First-principles data

r²SCAN gives the point defect Vac_Ge in tetragonal GeO₂ (net spin 1 μB at charge -1 and 2 μB at charge -2, in a metastable form at charge -1) (remark: may be a broken-symmetry spin state) a mass-weighted atomic displacement between the relaxed -1 and -2 charge states of 2.99 amu^½ Å and a maximum displacement of any atom between the q = -1 and q = -2 geometries of 0.17 angstrom.